Simulation summary

With HSE06 ΔSCF on r2SCAN+rVV10 geometries, we obtain for a C atom (in C2H6N; bonded to 3 H and N; C-N 1.40 Å) of reacted SiH(NMe2)3 (split into C4H12N2Si (on Ga and O), H (on Ga) and C2H6N (on Ga)) on bare β-Ga2O3 (010) surface (coverage 0.73 per nm²) (remark: its lab check passed, but had no case like this; the surface is metastable, as it has a lower form; other products may be lower) a core-level C 1s binding energy (from the vacuum level of the adsorbate-free surface, calibrated to one measured line) of 291.39 eV.
Calculations on a surface C atom (bonded to 3 H, and to S of the adsorbate; 0.8 Å above the adsorbate-free surface's top heavy atom) beside reacted EtSH (split into C3H8S (with CH3 from the slab, with no bond to the surface) and H (on O)) on α-cristobalite SiO2(101) with 4.9 OCH3 per nm² (coverage 0.61 per nm²) with PBEsol ΔSCF on r2SCAN+rVV10 geometries (remark: its lab check passed, but had no case like this; other products may be lower) yield a core-level C 1s binding energy (from the vacuum level of the adsorbate-free surface, calibrated to one measured line) of 290.13 eV.
Calculations on a C atom (in C8H20N2Si; bonded to N and 3 C; C-N 1.51 Å, C-C 1.52 to 1.53 Å) of reacted SiH2(NHtBu)2 (split into C8H20N2Si (on Ir) and 2 × H (on Ir)) on bare Ir(111) slab (coverage 0.63 per nm²) with r2SCAN ΔSCF on r2SCAN+rVV10 geometries (remark: its lab check passed, but had no case like this; other products may be lower) yield a core-level C 1s binding energy (from the Fermi level, calibrated to one measured line) of 285.72 eV.
With PBEsol ΔSCF on r2SCAN+rVV10 geometries, we obtain for a C atom (bonded to 3 H and S) of intact adsorbed MeSH on (001)-oriented anatase TiO2 after surface hydroxylation (4.7 × 10¹⁴ terminal OH groups/cm²) (coverage 0.78 per nm²) (remark: its lab check passed, but had no case like this; the real surface's full reconstruction is left out) a core-level C 1s binding energy (from the vacuum level of the adsorbate-free surface, calibrated to one measured line) of 290.74 eV.
Calculations on a C atom (bonded to H, 2 C and Hf; one of 5 alike) of intact adsorbed HfCp(NMe2)3 on bare NiSi(010), in the setting Pnma, whose b is the shortest axis (coverage 0.44 per nm²) with RPBE ΔSCF on r2SCAN+rVV10 geometries (remark: its lab check passed, but had no case like this; the thin slab distorts; the surface is metastable, as it has a lower form; a charge-transfer final state, so the main line may lie higher) yield a core-level C 1s binding energy (from the Fermi level, calibrated to one measured line) of 285.23 eV.
Calculations on a C atom (in CH3Zn; bonded to 3 H and Zn) of reacted ZnMe2 (split into CH3Zn (on Ge) and CH3 (on Si)) on Si0.5Ge0.5(100)-(2×1) slab whose dimer atoms each carry one H (coverage 0.82 per nm²) with PBEsol ΔSCF on r2SCAN+rVV10 geometries (remark: its lab check passed, but had no case like this; one random arrangement of the alloy; other products may be lower; a charge-transfer final state, so the main line may lie higher) yield a core-level C 1s binding energy (from the vacuum level of the adsorbate-free surface, calibrated to one measured line) of 288.65 eV.
Calculations on a C atom (in C5HF6O2; bonded to 3 F and C; one of 2 alike) of reacted hexafluoroacetylacetone (enol) (split into C5HF6O2 (on Hf) and H (on O)) on hydroxylated (-111) surface of monoclinic HfO2 (2.3 terminal OH/nm², 2.3 bridging OH/nm², 2.3 H2O/nm²) (coverage 0.76 per nm²) with HSE06 ΔSCF on r2SCAN+rVV10 geometries (remark: its lab check passed, but had no case like this; other products may be lower) yield a core-level C 1s binding energy (from the vacuum level of the adsorbate-free surface, calibrated to one measured line) of 297.67 eV.
Calculations on a C atom (bonded to 2 F and C, and to Ge of the surface; C-F 1.36 to 1.37 Å, C-C 1.50 Å, C-surface Ge 2.03 Å) of intact adsorbed hexafluorobutadiene on bare Ge(100) in the p(2×2) buckled-dimer reconstruction (coverage 0.78 per nm²) with PBEsol ΔSCF on r2SCAN+rVV10 geometries (remark: its lab check passed, but had no case like this) yield a core-level C 1s binding energy (from the vacuum level of the adsorbate-free surface, calibrated to one measured line) of 293.38 eV.
With RPBE ΔSCF on r2SCAN+rVV10 geometries, we obtain for a C atom (in C2H6N; bonded to 3 H and N; one of 2 alike) of the adsorbed product of the step ZrCp(NMe2)3 → Zr(C5H5)(NMe2)2* + NMe2* on clean TiN(100) (coverage 0.86 per nm²) (remark: its lab check passed, but had no case like this; the program warned about the relaxation's electronic state; the product may have lower forms; the hole is probably overscreened in this small cell) a core-level C 1s binding energy (from the Fermi level, calibrated to one measured line) of 286.10 eV.
With r2SCAN ΔSCF on r2SCAN+rVV10 geometries, we obtain for a C atom (in C2H5; bonded to 3 H and C; one of 2 alike) of reacted GaEt3 (split into C2H5Ga (on Pt) and 2 × C2H5 (on Pt)) on bare Pt(111) slab (coverage 0.94 per nm²) (remark: its lab check passed, but had no case like this; other products may be lower) a core-level C 1s binding energy (from the Fermi level, calibrated to one measured line) of 283.67 eV.
With PBEsol ΔSCF on r2SCAN+rVV10 geometries, we obtain for a C atom (bonded to O and 3 C) of intact adsorbed tBuOH on bare Ru(0001) slab (coverage 0.99 per nm²) (remark: its lab check passed, but had no case like this) a core-level C 1s binding energy (from the Fermi level, calibrated to one measured line) of 286.78 eV.
Calculations on a C atom (bonded to 3 H and C; one of 3 alike) of intact adsorbed NEt3 on hydroxylated m-ZrO2(-111) at a bridging OH coverage of 4.5 nm⁻² (coverage 0.75 per nm²) with PBEsol ΔSCF on r2SCAN+rVV10 geometries (remark: its lab check passed, but had no case like this) yield a core-level C 1s binding energy (from the vacuum level of the adsorbate-free surface, calibrated to one measured line) of 289.99 eV.
Calculations on a C atom (bonded to H and 2 C, and to 3 Mo of the surface) of intact adsorbed MgCp2 on bare Mo(110) slab (coverage 0.89 per nm²) with PBEsol ΔSCF on r2SCAN+rVV10 geometries (remark: its lab check passed, but had no case like this; partly dissociated, with a bond stretched by over 18%) yield a core-level C 1s binding energy (from the Fermi level, calibrated to one measured line) of 285.08 eV.
Calculations on a C atom (in a molecule with no bond to the surface; bonded to 3 H and C; one of 2 alike) of intact adsorbed 3-hexyne on hydroxylated α-Al2O3(0001) termination with 15.3 μ-OH/nm² (coverage 0.73 per nm²) with HSE06 ΔSCF on r2SCAN+rVV10 geometries yield a core-level C 1s binding energy (from the vacuum level of the adsorbate-free surface, calibrated to one measured line) of 289.66 eV.
With HSE06 ΔSCF on r2SCAN+rVV10 geometries, we obtain for a C atom (bonded to 3 H and C; one of 4 alike) of intact adsorbed Zr(NEtMe)4 on bare β-Si3N4 (0001) surface (coverage 0.67 per nm²) (remark: its lab check passed, but had no case like this; the surface is metastable, as it has a lower form; partly dissociated, with a bond stretched by over 18%) a core-level C 1s binding energy (from the vacuum level of the adsorbate-free surface, calibrated to one measured line) of 290.46 eV.
Calculations on a C atom (bonded to 3 H and C; one of 3 alike) of intact adsorbed GaEt3 on clean GaAs(110) (coverage 0.74 per nm²) with r2SCAN ΔSCF on r2SCAN+rVV10 geometries (remark: its lab check passed, but had no case like this; at best metastable, as a reacted form is lower) yield a core-level C 1s binding energy (from the vacuum level of the adsorbate-free surface, calibrated to one measured line) of 289.12 eV.
With PBEsol ΔSCF on r2SCAN+rVV10 geometries, we obtain for a C atom (in C7H11HfN; bonded to 3 H and N; one of 2 alike) of the adsorbed product of the step O-H* + O-Hf(C5H5)(NMe2)2* → (O)2Hf(C5H5)(NMe2)* + HNMe2 (earlier: HfCp(NMe2)3 binds at O-H and loses NMe2 as HNMe2) on hydroxylated (0001) slab of hexagonal La2O3 (OH coverage: 10.0 nm⁻²) (coverage 0.83 per nm²) (remark: its lab check passed, but had no case like this; one of several forms of this termination; the surface is metastable, as it has a lower form; the product may have lower forms; a little less sure, as it converged slowly) a core-level C 1s binding energy (from the vacuum level of the adsorbate-free surface, calibrated to one measured line) of 289.74 eV.
With PBEsol ΔSCF on r2SCAN+rVV10 geometries, we obtain for a C atom (in C4H12InN2; bonded to 3 H and N; C-N 1.46 Å; one of 2 alike) of the adsorbed product of the step O-H* + In(NMe2)3 → O-In(NMe2)2* + HNMe2 on (0001)-oriented wurtzite-phase ZnO, surface-hydroxylated to 5.6 bridging OH groups/nm² (coverage 0.92 per nm²) (remark: its lab check passed, but had no case like this; the slab has an unscreened polarization field; the slab's own field lowers the top's lines by roughly 0.2 eV against the substrate's; the product may have lower forms) a core-level C 1s binding energy (from the vacuum level of the adsorbate-free surface, calibrated to one measured line) of 288.80 eV.
With r2SCAN ΔSCF on r2SCAN+rVV10 geometries, we obtain for a C atom (bonded to 3 H and N; one of 2 alike) of intact adsorbed AlH3(NEtMe2) on bare Cu(111) slab (coverage 1.14 per nm²) (remark: its lab check passed, but had no case like this; at best metastable, as a reacted form is lower; the hole is probably overscreened in this small cell; a charge-transfer final state, so the main line may lie higher) a core-level C 1s binding energy (from the Fermi level, calibrated to one measured line) of 287.15 eV.
With r2SCAN ΔSCF on r2SCAN+rVV10 geometries, we obtain for a C atom (in C2H4O2; bonded to 3 H and C) of reacted acetic acid (inserted into a surface Si-Si bond) on clean silicon (111) surface with its 2×2 adatom–rest-atom reconstruction (coverage 0.65 per nm²) (remark: the real surface's full reconstruction is left out; other products may be lower) a core-level C 1s binding energy (from the vacuum level of the adsorbate-free surface, calibrated to one measured line) of 288.98 eV.
With RPBE ΔSCF on r2SCAN+rVV10 geometries, we obtain for a C atom (in C3H8N; bonded to 3 H and C) of reacted Ti(NEtMe)4 (split into C9H24N3Ti (on Si and Ti) and C3H8N (on Ti)) on bare C54-TiSi2(001) (coverage 0.64 per nm²) (remark: its lab check passed, but had no case like this; the thin slab distorts; the surface is metastable, as it has a lower form; other products may be lower) a core-level C 1s binding energy (from the Fermi level, calibrated to one measured line) of 284.91 eV.
With PBEsol ΔSCF on r2SCAN+rVV10 geometries, we obtain for a C atom (in C5H14NOSn; bonded to 3 H and C; one of 2 alike) of the adsorbed product of the step O-Sn(iPr)(NMe2)2* + H2O → O-Sn(iPr)(NMe2)(OH)* + HNMe2 (earlier: Sn(iPr)(NMe2)3 binds at O-H and loses NMe2 as HNMe2) on amorphous InGaZnO4 with a surface OH density of 6.9 nm⁻² (coverage 0.86 per nm²) (remark: its lab check passed, but had no case like this; one small patch, and a learned potential made the glass; the surface is metastable, as it has a lower form; the product may have lower forms) a core-level C 1s binding energy (from the vacuum level of the adsorbate-free surface, calibrated to one measured line) of 289.90 eV.
Calculations on a C atom (bonded to O and W; C-O 1.14 Å, C-W 2.05 Å; one of 2 alike) of intact adsorbed W(CO)6 on clean AlN(10-10) (coverage 1.08 per nm²) with r2SCAN ΔSCF on r2SCAN+rVV10 geometries (remark: its lab check passed, but had no case like this; at best metastable, as a reacted form is lower; a bond of the surface opens) yield a core-level C 1s binding energy (from the vacuum level of the adsorbate-free surface, calibrated to one measured line) of 290.63 eV.
With PBEsol ΔSCF on r2SCAN+rVV10 geometries, we obtain for a C atom (bonded to H and 2 C; one of 5 alike) of intact adsorbed aniline on bare zinc-blende ZnS(110) (coverage 0.82 per nm²) (remark: its lab check passed, but had no case like this) a core-level C 1s binding energy (from the vacuum level of the adsorbate-free surface, calibrated to one measured line) of 290.16 eV.
Calculations on a C atom (bonded to H and 2 C, and to Rh of the surface; one of 4 alike) of intact adsorbed RuCp2 on bare Rh(111) slab (coverage 1.01 per nm²) with RPBE ΔSCF on r2SCAN+rVV10 geometries (remark: its lab check passed, but had no case like this; partly dissociated, with a bond stretched by over 18%; at best metastable, as a reacted form is lower) yield a core-level C 1s binding energy (from the Fermi level, calibrated to one measured line) of 283.74 eV.